Computed values

Compound & Space group & Functional & Result \\
\hline
K₄UO₂(CO₃)₃ & C2/c, #15 & r2SCAN+SOC & hole-band spin splitting 0.00 meV; linear-in-k valence-band spin-splitting parameter 0.00 eV Å; spin-splitting energy ΔE (CB) 0.00 meV; spin-splitting strength α in the conduction band 0.00 eV Å \\
C₁₄H₁₂O₄S & Cc, #9 & r2SCAN+SOC & hole-band spin splitting 0.00 meV; spin-splitting energy ΔE (CB) 0.00 meV \\
C₈H₁₄N₄O & P1̄, #2 & r2SCAN+SOC & hole-band spin splitting 0.00 meV; linear-in-k valence-band spin-splitting parameter 0.00 eV Å; spin-splitting energy ΔE (CB) 0.00 meV; spin-splitting strength α in the conduction band 0.00 eV Å \\
Hf₂ON₂ & P1, #1 & r2SCAN+SOC & hole-band spin splitting 16 meV; spin-splitting energy ΔE (CB) 0.00 meV; spin-splitting strength α in the conduction band 0.09 eV Å \\
TlSr₂LaS₄ & P2/m, #10 & r2SCAN+SOC & hole-band spin splitting 0.00 meV; linear-in-k valence-band spin-splitting parameter 0.00 eV Å; spin-splitting energy ΔE (CB) 0.00 meV; spin-splitting strength α in the conduction band 0.00 eV Å \\
KSb2 & C2/m & r2SCAN+SOC & hole-band spin splitting 0.00 meV; linear-in-k valence-band spin-splitting parameter 0.00 eV Å; spin-splitting energy ΔE (CB) 0.00 meV; spin-splitting strength α in the conduction band 0.00 eV Å \\
Li₂CuO₂F & C2/m, #12 & r2SCAN+SOC & hole-band spin splitting 0.00 meV; linear-in-k valence-band spin-splitting parameter 0.00 eV Å; spin-splitting energy ΔE (CB) 0.00 meV; spin-splitting strength α in the conduction band 0.00 eV Å \\
BaZnP₁₄ & Pnma, #62 & r2SCAN+SOC & hole-band spin splitting 0.00 meV; linear-in-k valence-band spin-splitting parameter 0.00 eV Å; spin-splitting energy ΔE (CB) 0.00 meV; spin-splitting strength α in the conduction band 0.00 eV Å \\
ZnTiSb₂O₆ & P1, #1 & r2SCAN+SOC & hole-band spin splitting 9 meV; spin-splitting energy ΔE (CB) 0.00 meV; spin-splitting strength α in the conduction band 0.09 eV Å \\
C₂₀H₁₉N & P1̄, #2 & r2SCAN+SOC & hole-band spin splitting 0.00 meV; linear-in-k valence-band spin-splitting parameter 0.00 eV Å; spin-splitting energy ΔE (CB) 0.00 meV; spin-splitting strength α in the conduction band 0.00 eV Å \\
KLuBeS₃ & Cmcm, #63 & r2SCAN+SOC & hole-band spin splitting 0.00 meV; linear-in-k valence-band spin-splitting parameter 0.00 eV Å; spin-splitting energy ΔE (CB) 0.00 meV; spin-splitting strength α in the conduction band 0.00 eV Å \\
K₄La₃ScS₈ & R3̄m, #166 & r2SCAN+SOC & hole-band spin splitting 0.00 meV; linear-in-k valence-band spin-splitting parameter 0.00 eV Å; spin-splitting energy ΔE (CB) 0.00 meV; spin-splitting strength α in the conduction band 0.00 eV Å \\
Ra2LaSbO6 & Fm-3m & r2SCAN+SOC & hole-band spin splitting 0.00 meV; linear-in-k valence-band spin-splitting parameter 0.00 eV Å; spin-splitting energy ΔE (CB) 0.00 meV; spin-splitting strength α in the conduction band 0.00 eV Å \\
KNaTiS3 & Cmcm & r2SCAN+SOC & hole-band spin splitting 0.00 meV; linear-in-k valence-band spin-splitting parameter 0.00 eV Å; spin-splitting energy ΔE (CB) 0.00 meV; spin-splitting strength α in the conduction band 0.00 eV Å \\
BaZrGe₃O₉ & P6̄c2, #188 & r2SCAN+SOC & hole-band spin splitting 6 meV; spin-splitting energy ΔE (CB) 0.00 meV \\
Ba₃Hf₂S₇ & I4/mmm, #139 & r2SCAN+SOC & hole-band spin splitting 0.00 meV; linear-in-k valence-band spin-splitting parameter 0.00 eV Å; spin-splitting energy ΔE (CB) 0.00 meV; spin-splitting strength α in the conduction band 0.00 eV Å \\